First-principles data

With rev-vdW-DF2, we obtain for an ordered monolayer of the phosphonic acid C4H11O3P (R-PO(OH)2 → RPO3H* + H*, R = butyl, H* on a surface anion) on bare monoclinic HfO2(001) (remark: not checked against measurements; a small difference, which magnifies errors; at one density or more, includes a rearrangement of the surface; at one density or more, protons moved, so the layer isn't quite the equation's product) a reaction energy per added molecule (on going from 2.53 to 3.79 per nm², negative if favourable) of -2.9 eV.
Calculations on an O atom (bonded to 3 Ga; 3.68 Å from the defect) at an O vacancy holding one H (charge -1; as H on metal; the missing O was bonded to 2 Ga and 1 Zn; nearest metals Zn at 1.2 Å, Ga at 1.8 Å, Ga at 2.2 Å, Zn at 3.1 Å and Zn at 3.6 Å) in amorphous indium gallium zinc oxide with an atomic ratio of In:Ga:Zn = 1:3:2 with DFT-r2SCAN (remark: not checked against measurements; a learned potential made the glass; metals trap two of the electrons, and in HSE06 such forms are almost never as stable as charge +1; includes a lasting rearrangement of the glass; without the cell's charged background, about 0.2 eV higher per unit of positive charge; with the core hole its sign may differ) yield an initial-state O 1s binding-energy shift (relative to its element's mean in the defect-free film) of 0.13 eV and an initial-state O 1s binding-energy shift (relative to the same atom without the defect) of 0.19 eV.
Calculations on an intermediate of the gas-phase ligand exchange Pt(acac)2 + Si2H6 → PtH(acac) + CH3C(O)CHC(CH3)OSiH2SiH3 (singlet, whose only reacting bonds are the old Pt-O and the new Pt-H; acac: acetylacetonate) with ωB97X-D3(BJ) yield a Pt-O distance (bond that the reaction breaks) of 1.99 Å, a Pt-O Mayer bond order (bond that the reaction breaks) of 0.86, a Si-H distance (bond that the reaction breaks) of 2.57 Å, a Si-H Mayer bond order (bond that the reaction breaks) of 0.09, a Pt-H distance (bond that the reaction forms) of 1.54 Å and a Pt-H Mayer bond order (bond that the reaction forms) of 0.87.
With r2SCAN+rVV10, we obtain for Ca-Si co-doped h-BN-like AlN (8.33% Ca, 8.33% Si of cation sites), constrained to be planar (in-plane lattice fixed to that of wurtzite (0001) at +1% biaxial strain, one Al$_{40}$Ca$_4$Si$_4$N$_{48}$ special quasirandom structure) a mean Bader charge of Al of 2.52 e, a mean Bader charge of Ca of 1.34 e, a mean Bader charge of Si of 3.17 e and a mean Bader charge of N of -2.48 e.
Calculations on tricarbonyl(trimethylenemethane)ruthenium adsorbed on a full inhibitor layer of HCOOH (bound by HCOOH + OH* → CHO2* + H2O; 4.1 per nm²), less one molecule per cell, on amorphous SiO2 with 4.1 OH per nm² (1.45 nm² cell) with transition-state theory on ωB97M-V//r2SCAN+rVV10 (remark: not checked against measurements; one patch of a glass that a learned potential made; the slab has a lower form; with estimated vibrations) yield a Arrhenius activation energy of molecular desorption (250 °C) of 0.52 eV, a log10 of the rate constant of molecular desorption in s⁻¹ (150 °C) of 11.3 and a log10 of the rate constant of molecular desorption in s⁻¹ (250 °C) of 12.5.
Calculations on the gas-phase dissociative ionization e⁻ + TiCl3(acac) → TiCl3 + acac⁺ (rearranged) + 2 e⁻ (acac: acetylacetonato) with B2GP-PLYP-D3(BJ)//ωB97X-D3(BJ) (remark: not checked against measurements) yield a thermochemical threshold energy at 0 K of 12.43 eV.
Calculations on carbon at the oxygen position in beta-gallia (O site with 3 Ga ligands, mean bond length 1.87 Å, net spin moment 0 μB when the charge is +2 and 1 μB when it is +1, metastable geometry at charge +2) with HISS + one-dimensional multiphonon theory with HSE06 coupling (remark: one charge is never the lowest (negative U); a lower electronic state was found; the host also self-traps holes; the repulsion is overstated; such values missed their lab check badly, and real capture can be far faster) yield a direct multiphonon capture cross-section at 300 K (hole capture at charge +1) of 1.3e-20 cm².
Calculations on gaseous ScCl3(PH3) (name: trichloro(phosphine)scandium) with binary-encounter-Bethe (BEB) theory on Hartree-Fock orbitals with an ωB97M-V threshold (remark: not checked against measurements; Hartree-Fock's electronic state may differ from DFT's) yield an electron-impact ionization rate coefficient (Maxwellian electrons, kT = 2 eV) of 2.7e-16 m³/s, an electron-impact ionization rate coefficient (Maxwellian electrons, kT = 3 eV) of 2.8e-15 m³/s, an electron-impact ionization rate coefficient (Maxwellian electrons, kT = 5 eV) of 2.1e-14 m³/s and an electron-impact ionization rate coefficient (Maxwellian electrons, kT = 10 eV) of 1.2e-13 m³/s.